[r2SCAN] In₂O₃ (amorphous), In atom (bonded to 5 O; 3.11 Å from the defect) at an O vacancy holding one H (charge +1; as H on metal; the missing O was bonded to 3 In; nearest metals In at 2.1 Å, In at 2.2 Å, In at 2.3 Å, In at 3.1 Å and In at 3.2 Å) (remark: such values missed their lab check, which had only other elements; a learned potential made the glass): C_Q (e²qQ/h) of ¹¹⁵In = -273 MHz, asymmetry parameter of the nuclear quadrupole interaction = 0.68
[r2SCAN] amorphous indium-zinc oxide (5:1 In:Zn), In atom (with a share of the trapped electrons; neighbours O at 2.09, 2.14, 2.16 and 2.33 Å; nearest metal In at 2.95 Å; 2.38 Å from the defect) at an O vacancy holding one H (charge -1; as H on metal; the missing O was bonded to 3 In; nearest metals In at 1.8 Å, In at 2.1 Å, In at 2.4 Å, In at 3.4 Å and In at 3.6 Å) (remark: such values missed their lab check, which had only other elements; a learned potential made the glass; it may ionize in a larger cell; metals trap two of the electrons, and in HSE06 such forms are almost never as stable as charge +1; the sign means little, as η is near 1): C_Q (e²qQ/h) of ¹¹⁵In = 160 MHz, asymmetry parameter of the nuclear quadrupole interaction = 0.95